First-principles data

Within r²SCAN+SOC, Na2HgPb (No. 63) (r2SCAN structure, axes c < b < a) is found to have a ballistic conductance per area (across the (001) plane) of 0.111 ×10¹⁵ S/m², a ballistic conductance per area (across the (100) plane) of 0.0373 ×10¹⁵ S/m², a ballistic conductance per area (across the (010) plane) of 0.104 ×10¹⁵ S/m², a ballistic conductance per area (across the (110) plane) of 0.0852 ×10¹⁵ S/m², a ballistic conductance per area (across the (101) plane) of 0.0964 ×10¹⁵ S/m² and a ballistic conductance per area (across the (011) plane) of 0.102 ×10¹⁵ S/m².

Within HSE06 on r²SCAN geometries, an O atom (bonded to 3 In; 3.63 Å from the defect) at interstitial H (charge -1; as a hydroxyl; nearest metals In at 2.4 Å, In at 2.5 Å, Zn at 2.6 Å, Zn at 2.8 Å and Ga at 3.1 Å) in amorphous InGaZnO4 of low density (5.24 g/cm³) (remark: such values missed their lab check; a learned potential made the glass; metals trap two of the electrons, and in HSE06 such forms are almost never as stable as charge +1; includes a lasting rearrangement of the glass) is found to have a quadrupole coupling C_Q of ¹⁷O of 5.14 MHz.

an isolated pair of neutral P and Xe atoms (lowest electronic state found, relative to the separate atoms) was studied in scalar-relativistic MP2 (remark: not checked against measurements), where its interaction energy (1.6 Å apart) equals 17.55 eV, its interaction energy (1.8 Å apart) equals 8.389 eV, its interaction energy (2 Å apart) equals 4.309 eV, its interaction energy (2.2 Å apart) equals 2.579 eV, its interaction energy (2.4 Å apart) equals 1.920 eV and its interaction energy (2.6 Å apart) equals 1.362 eV.

A C substitutional on O (C_O) in wurtzite zinc(II) oxide (No. 186) (charge 0, spin 1, about C1 symmetry, nucleus: O with 4 Zn at 1.98 to 2.01 Å, 3.15 Å from the atom with the most spin) was studied in DD-PBE0 on HSE06 geometries (remark: the sign means little, as η is near 1), where its quadrupole coupling eQVzz/h of ¹⁷O equals -0.27 MHz.

the isolated neutral Ge–Se diatomic system (lowest electronic state found, relative to the separate atoms) was studied in scalar-relativistic CCSD(T) (remark: not checked against measurements), where its interaction energy (1.3 Å apart) equals 27.70 eV, its interaction energy (1.4 Å apart) equals 15.89 eV, its interaction energy (1.5 Å apart) equals 7.964 eV, its interaction energy (1.6 Å apart) equals 2.703 eV, its interaction energy (1.8 Å apart) equals -2.842 eV and its interaction energy (2 Å apart) equals -4.747 eV.

the gas-phase reaction Fe(Me-amd)3 → Fe(Me-amd)2 + Me-amd (Me-amd: N,N'-dimethylacetamidinato) was studied in ωB97M(2)//PBE0-D3(BJ) (remark: not checked against measurements; a ground state's spin is unsure), where its bond dissociation enthalpy at 298 K equals 180.5 kJ/mol.

Within r²SCAN+rVV10, a free-standing (112) film of 6 cation layers cut from tetragonal (P42/nmc) HfO2 (indexed on a 3.6 × 3.6 × 5.2 Å cell, bare, held to its symmetry) (remark: not checked against measurements; keeps its phase only while its symmetry is held) is found to have a mean bond length of O bound to 3 cations (at the surface) of 2.16 Å and a mean Bader charge of O bound to 3 cations (at the surface) of -1.31 e.

Within PBE0-D3(BJ)//ωB97X-D3(BJ), gaseous IrMeCl3 (name: trichloro(methyl)iridium) (remark: not checked against measurements; a ground state's spin is unsure) is found to have an adiabatic electron affinity of 3.21 eV and an anion vertical detachment energy of 3.44 eV.

the gas-phase reaction Sn(iPr)(NMe2)3 → SnH(iPr)(NMe2)2 + MeN=CH2 was studied in CCSD(T)//PBE0-D3(BJ) (remark: not checked against measurements), where its reaction enthalpy at 298 K equals 101.8 kJ/mol.

An In atom (bonded to 5 O; 2.77 Å from the defect) at interstitial H (charge +1; as a hydroxyl; nearest metals Zn at 2.4 Å, Ga at 2.4 Å, In at 2.4 Å, Ga at 2.8 Å and In at 2.8 Å) in amorphous mixed oxide of indium, gallium and zinc in the atomic proportions 1:2:1 was studied in HSE06 on r²SCAN geometries (remark: such values missed their lab check, which had only other elements; a learned potential made the glass), where its quadrupole coupling C_Q of ¹¹⁵In equals -175 MHz.

Within r2SCAN, In at the Σ5 (210)[001] symmetric tilt grain boundary in bcc Mo (one solute atom per 0.89 nm²) (remark: only its sign was checked against measurements) is found to have a Rice-Wang change in the work of separation per solute atom (negative if embrittling) (solute at its most stable site on either fracture surface) of -1.74 eV and a change in the work of separation per area (solute at its most stable site on either fracture surface) of -0.31 J/m².

Cl atom elimination from AlCl3(C2H4) upon gas-phase electron capture to leave the AlCl2(C2H4)⁻ anion was studied in B2GP-PLYP-D3(BJ)//ωB97X-D3(BJ) (remark: not checked against measurements), where its thermochemical threshold energy at 0 K equals 2.35 eV.